Simulation summary

DFT (r2SCAN) gives Au4In3Sn (space group I4/mmm, #139) a real relative permittivity (n² − k²) at 633 nm of -31 and an imaginary part of the dielectric function at 633 nm of 22.